At the DFT-r2SCAN level, Li7VN4 [P42/nmc] shows a vibrational free energy (50 K) of 84 meV/atom, a vibrational free energy (100 K) of 84 meV/atom, a vibrational free energy (200 K) of 80 meV/atom, a vibrational free energy (298 K) of 70 meV/atom, a vibrational free energy (600 K) of 7 meV/atom and a vibrational free energy (1000 K) of -129 meV/atom.

At the DFT-r2SCAN level, CoSb2-type RhP2 shows a vibrational free energy (50 K) of 56 meV/atom, a vibrational free energy (100 K) of 55 meV/atom, a vibrational free energy (200 K) of 47 meV/atom, a vibrational free energy (298 K) of 31 meV/atom, a vibrational free energy (600 K) of -58 meV/atom and a vibrational free energy (1000 K) of -232 meV/atom.

At the DFT-r2SCAN level, orthorhombic BeNa2Se2 [Ibam, orthorhombic] shows a vibrational free energy (50 K) of 36 meV/atom, a vibrational free energy (100 K) of 32 meV/atom, a vibrational free energy (200 K) of 13 meV/atom, a vibrational free energy (298 K) of -16 meV/atom, a vibrational free energy (600 K) of -147 meV/atom and a vibrational free energy (1000 K) of -379 meV/atom.

At the r²SCAN+U level, rhombohedral TiMnBi2O6 [R3, rhombohedral] shows a vibrational free energy (50 K) of 54 meV/atom, a vibrational free energy (100 K) of 52 meV/atom, a vibrational free energy (200 K) of 39 meV/atom, a vibrational free energy (298 K) of 18 meV/atom, a vibrational free energy (600 K) of -85 meV/atom and a vibrational free energy (1000 K) of -278 meV/atom.

According to DFT-r2SCAN, BaCuO2 [Cmcm] has a vibrational free energy (50 K) of 47 meV/atom, a vibrational free energy (100 K) of 44 meV/atom, a vibrational free energy (200 K) of 30 meV/atom, a vibrational free energy (298 K) of 7 meV/atom, a vibrational free energy (600 K) of -105 meV/atom and a vibrational free energy (1000 K) of -310 meV/atom.

At the DFT-r2SCAN level, monoclinic CuSrP2O7 [P21/c, monoclinic] shows a vibrational free energy (50 K) of 88 meV/atom, a vibrational free energy (100 K) of 87 meV/atom, a vibrational free energy (200 K) of 78 meV/atom, a vibrational free energy (298 K) of 63 meV/atom, a vibrational free energy (600 K) of -14 meV/atom and a vibrational free energy (1000 K) of -169 meV/atom.

According to DFT-r2SCAN, tetragonal Ru2YSi2 [I4/mmm, tetragonal] has a vibrational free energy (50 K) of 45 meV/atom, a vibrational free energy (100 K) of 43 meV/atom, a vibrational free energy (200 K) of 30 meV/atom, a vibrational free energy (298 K) of 7 meV/atom, a vibrational free energy (600 K) of -102 meV/atom and a vibrational free energy (1000 K) of -305 meV/atom.

According to r²SCAN+U, tetragonal Mn2MgF6 [P42/mnm, tetragonal] has a vibrational free energy (50 K) of 50 meV/atom, a vibrational free energy (100 K) of 48 meV/atom, a vibrational free energy (200 K) of 37 meV/atom, a vibrational free energy (298 K) of 16 meV/atom, a vibrational free energy (600 K) of -85 meV/atom and a vibrational free energy (1000 K) of -278 meV/atom.

According to r²SCAN+rVV10, Mg2TeSe [R3m] has a vibrational free energy (50 K) of 32 meV/atom, a vibrational free energy (100 K) of 27 meV/atom, a vibrational free energy (200 K) of 6 meV/atom, a vibrational free energy (298 K) of -26 meV/atom, a vibrational free energy (600 K) of -164 meV/atom and a vibrational free energy (1000 K) of -408 meV/atom.

According to DFT-r2SCAN, monoclinic Ti2CuO5 [C2/c, monoclinic] has a vibrational free energy (50 K) of 69 meV/atom, a vibrational free energy (100 K) of 68 meV/atom, a vibrational free energy (200 K) of 60 meV/atom, a vibrational free energy (298 K) of 46 meV/atom, a vibrational free energy (600 K) of -35 meV/atom and a vibrational free energy (1000 K) of -197 meV/atom.

At the DFT-r2SCAN level, cubic GaPtNb [F-43m, cubic] shows a vibrational free energy (50 K) of 32 meV/atom, a vibrational free energy (100 K) of 29 meV/atom, a vibrational free energy (200 K) of 11 meV/atom, a vibrational free energy (298 K) of -17 meV/atom, a vibrational free energy (600 K) of -146 meV/atom and a vibrational free energy (1000 K) of -376 meV/atom.

At the r²SCAN+U+rVV10 level, triclinic FeSb2F8 [P-1, triclinic] shows a vibrational free energy (50 K) of 44 meV/atom, a vibrational free energy (100 K) of 41 meV/atom, a vibrational free energy (200 K) of 26 meV/atom, a vibrational free energy (298 K) of 1 meV/atom, a vibrational free energy (600 K) of -115 meV/atom and a vibrational free energy (1000 K) of -326 meV/atom.

At the r²SCAN+rVV10 level, monoclinic O2SnF5 [C2, monoclinic] shows a vibrational free energy (50 K) of 58 meV/atom, a vibrational free energy (100 K) of 54 meV/atom, a vibrational free energy (200 K) of 38 meV/atom, a vibrational free energy (298 K) of 13 meV/atom, a vibrational free energy (600 K) of -102 meV/atom and a vibrational free energy (1000 K) of -310 meV/atom.

According to DFT-r2SCAN, La2O2(CO3) [C2/c] has a vibrational free energy (50 K) of 80 meV/atom, a vibrational free energy (100 K) of 79 meV/atom, a vibrational free energy (200 K) of 68 meV/atom, a vibrational free energy (298 K) of 50 meV/atom, a vibrational free energy (600 K) of -40 meV/atom and a vibrational free energy (1000 K) of -211 meV/atom.

At the r²SCAN+rVV10 level, AuAsSe [Cm] shows a vibrational free energy (50 K) of 25 meV/atom, a vibrational free energy (100 K) of 19 meV/atom, a vibrational free energy (200 K) of -6 meV/atom, a vibrational free energy (298 K) of -42 meV/atom, a vibrational free energy (600 K) of -195 meV/atom and a vibrational free energy (1000 K) of -458 meV/atom.

According to DFT-r2SCAN, Ba(BrO3)2 [Fdd2] has a vibrational free energy (50 K) of 59 meV/atom, a vibrational free energy (100 K) of 55 meV/atom, a vibrational free energy (200 K) of 36 meV/atom, a vibrational free energy (298 K) of 10 meV/atom, a vibrational free energy (600 K) of -107 meV/atom and a vibrational free energy (1000 K) of -318 meV/atom.

According to DFT-r2SCAN, Ca2V2O7 [P-1] has a vibrational free energy (50 K) of 71 meV/atom, a vibrational free energy (100 K) of 70 meV/atom, a vibrational free energy (200 K) of 61 meV/atom, a vibrational free energy (298 K) of 45 meV/atom, a vibrational free energy (600 K) of -41 meV/atom and a vibrational free energy (1000 K) of -208 meV/atom.

At the DFT-r2SCAN level, monoclinic AgLa2S4 [P21/c, monoclinic] shows a vibrational free energy (50 K) of 30 meV/atom, a vibrational free energy (100 K) of 25 meV/atom, a vibrational free energy (200 K) of 4 meV/atom, a vibrational free energy (298 K) of -28 meV/atom, a vibrational free energy (600 K) of -169 meV/atom and a vibrational free energy (1000 K) of -415 meV/atom.

According to DFT-r2SCAN, trigonal Sm2O2S [P-3m1, trigonal] has a vibrational free energy (50 K) of 49 meV/atom, a vibrational free energy (100 K) of 47 meV/atom, a vibrational free energy (200 K) of 34 meV/atom, a vibrational free energy (298 K) of 13 meV/atom, a vibrational free energy (600 K) of -92 meV/atom and a vibrational free energy (1000 K) of -288 meV/atom.

At the DFT-r2SCAN level, monoclinic EuSbO4 [P21/c, monoclinic] shows a vibrational free energy (50 K) of 66 meV/atom, a vibrational free energy (100 K) of 64 meV/atom, a vibrational free energy (200 K) of 55 meV/atom, a vibrational free energy (298 K) of 39 meV/atom, a vibrational free energy (600 K) of -48 meV/atom and a vibrational free energy (1000 K) of -219 meV/atom.

At the DFT-r2SCAN level, davidlloydite (Zn3(AsO4)2·4H2O) shows a vibrational free energy (50 K) of 149 meV/atom, a vibrational free energy (100 K) of 148 meV/atom, a vibrational free energy (200 K) of 140 meV/atom, a vibrational free energy (298 K) of 127 meV/atom, a vibrational free energy (600 K) of 58 meV/atom and a vibrational free energy (1000 K) of -80 meV/atom.

According to DFT-r2SCAN, D1a Ni4Mo has a vibrational free energy (50 K) of 37 meV/atom, a vibrational free energy (100 K) of 35 meV/atom, a vibrational free energy (200 K) of 22 meV/atom, a vibrational free energy (298 K) of -2 meV/atom, a vibrational free energy (600 K) of -117 meV/atom and a vibrational free energy (1000 K) of -329 meV/atom.

At the r²SCAN+rVV10 level, monoclinic AsP5 [Cm, monoclinic] shows a vibrational free energy (50 K) of 49 meV/atom, a vibrational free energy (100 K) of 47 meV/atom, a vibrational free energy (200 K) of 34 meV/atom, a vibrational free energy (298 K) of 12 meV/atom, a vibrational free energy (600 K) of -94 meV/atom and a vibrational free energy (1000 K) of -291 meV/atom.

At the r²SCAN+rVV10 level, tetragonal Ca2Ba2As2O [I4/mmm, tetragonal] shows a vibrational free energy (50 K) of 29 meV/atom, a vibrational free energy (100 K) of 24 meV/atom, a vibrational free energy (200 K) of 3 meV/atom, a vibrational free energy (298 K) of -29 meV/atom, a vibrational free energy (600 K) of -171 meV/atom and a vibrational free energy (1000 K) of -419 meV/atom.

At the DFT-r2SCAN level, Sc2Ni2Sn [P4/mbm] shows a vibrational free energy (50 K) of 29 meV/atom, a vibrational free energy (100 K) of 25 meV/atom, a vibrational free energy (200 K) of 6 meV/atom, a vibrational free energy (298 K) of -25 meV/atom, a vibrational free energy (600 K) of -161 meV/atom and a vibrational free energy (1000 K) of -402 meV/atom.

At the DFT-r2SCAN level, rhombohedral CrNaSe2 [R-3m, rhombohedral] shows a vibrational free energy (50 K) of 30 meV/atom, a vibrational free energy (100 K) of 27 meV/atom, a vibrational free energy (200 K) of 9 meV/atom, a vibrational free energy (298 K) of -20 meV/atom, a vibrational free energy (600 K) of -152 meV/atom and a vibrational free energy (1000 K) of -387 meV/atom.

At the r²SCAN+rVV10 level, GeSbSe [Pnna] shows a vibrational free energy (50 K) of 26 meV/atom, a vibrational free energy (100 K) of 19 meV/atom, a vibrational free energy (200 K) of -6 meV/atom, a vibrational free energy (298 K) of -42 meV/atom, a vibrational free energy (600 K) of -197 meV/atom and a vibrational free energy (1000 K) of -461 meV/atom.

According to r²SCAN+rVV10, monoclinic V2PbO6 [C2/m, monoclinic] has a vibrational free energy (50 K) of 70 meV/atom, a vibrational free energy (100 K) of 67 meV/atom, a vibrational free energy (200 K) of 55 meV/atom, a vibrational free energy (298 K) of 36 meV/atom, a vibrational free energy (600 K) of -58 meV/atom and a vibrational free energy (1000 K) of -236 meV/atom.

At the DFT-r2SCAN level, tetragonal Ag2SrP4O12 [P4/nbm, tetragonal] shows a vibrational free energy (50 K) of 88 meV/atom, a vibrational free energy (100 K) of 85 meV/atom, a vibrational free energy (200 K) of 75 meV/atom, a vibrational free energy (298 K) of 57 meV/atom, a vibrational free energy (600 K) of -28 meV/atom and a vibrational free energy (1000 K) of -192 meV/atom.

At the DFT-r2SCAN level, cubic Ag3NaS2 [Fd-3m, cubic] shows a vibrational free energy (50 K) of 21 meV/atom, a vibrational free energy (100 K) of 12 meV/atom, a vibrational free energy (200 K) of -19 meV/atom, a vibrational free energy (298 K) of -61 meV/atom, a vibrational free energy (600 K) of -234 meV/atom and a vibrational free energy (1000 K) of -524 meV/atom.

According to DFT-r2SCAN, perovskite-type Rh3YB [Pm-3m, cubic] has a vibrational free energy (50 K) of 43 meV/atom, a vibrational free energy (100 K) of 40 meV/atom, a vibrational free energy (200 K) of 24 meV/atom, a vibrational free energy (298 K) of -2 meV/atom, a vibrational free energy (600 K) of -121 meV/atom and a vibrational free energy (1000 K) of -337 meV/atom.

According to DFT-r2SCAN, tetragonal Mo3B2 [P4/mbm, tetragonal] has a vibrational free energy (50 K) of 61 meV/atom, a vibrational free energy (100 K) of 60 meV/atom, a vibrational free energy (200 K) of 51 meV/atom, a vibrational free energy (298 K) of 35 meV/atom, a vibrational free energy (600 K) of -53 meV/atom and a vibrational free energy (1000 K) of -226 meV/atom.